Ba6La2Al4O15 (Cc), (010) surface plane
functional: r2SCAN
remark: with the H2O split
Ead for H2O adsorption: -1.95 eV

BaZnO2 (P3121), (01-12) surface plane
functional: r2SCAN
remark: with the H2O split
Ead for H2O adsorption: -2.11 eV

BaCa2O3 (P-3m1), (10-12) surface
functional: r2SCAN
remark: with the H2O split
Ead for H2O adsorption: -1.77 eV

ZrSnO4 (Cmmm), (100) surface plane
functional: r2SCAN
remark: with the H2O split
Ead for H2O adsorption: -1.71 eV

Zr3SnO8 (P-43m), (111) surface plane
functional: r2SCAN
remark: with the H2O split
Ead for H2O adsorption: -1.94 eV

Zr3SiO8 (I-42m), (001) surface plane
functional: r2SCAN
Ead for H2O adsorption: -1.30 eV